Computed values

Ge4TeS3 (space group P-1) by r2SCAN -> r2SCAN electronic dielectric constant 12.95
triclinic Ti$_2$ON$_2$ (space group P1) by r2SCAN -> r2SCAN electronic dielectric constant 10.00
tetragonal SnCa$_3$Te$_4$ (space group P4/mmm) by r2SCAN -> r2SCAN electronic dielectric constant 11.93
Ga2AlTe3 (space group C2/m) by r2SCAN -> r2SCAN electronic dielectric constant 7.81
spinel MgY$_2$Te$_4$ by r2SCAN -> r2SCAN electronic dielectric constant 6.78
Mg6TiO8 (space group Fm-3m) by r2SCAN -> r2SCAN electronic dielectric constant 3.31
MgBeTe2 (space group I-42d) by r2SCAN -> r2SCAN electronic dielectric constant 5.96
trigonal Hf$_2$CN$_4$ (space group P-3m1) by r2SCAN -> r2SCAN electronic dielectric constant 5.97
rhombohedral Tm$_4$Ba$_3$O$_9$ (space group R3) by r2SCAN -> r2SCAN electronic dielectric constant 3.91
monoclinic ordered Sb$_2$Te$_{1.5}$Se$_{1.5}$ (space group Cm) by r2SCAN -> r2SCAN electronic dielectric constant 28.07
monoclinic GaAlO3 (space group C2/m) by r2SCAN -> r2SCAN electronic dielectric constant 3.34
tetragonal tristrontium aluminate (space group I4/mmm) by r2SCAN -> r2SCAN electronic dielectric constant 3.40
tetragonal SnPbO$_4$ (space group I-4) by r2SCAN -> r2SCAN electronic dielectric constant 3.57
BiSiTe3 (space group P-31m) by r2SCAN -> r2SCAN electronic dielectric constant 15.06
monoclinic Ge$_2$SeS$_2$ (space group Cc) by r2SCAN -> r2SCAN electronic dielectric constant 6.12
tetragonal Al$_2$GeTe (space group I-42d) by r2SCAN -> r2SCAN electronic dielectric constant 10.04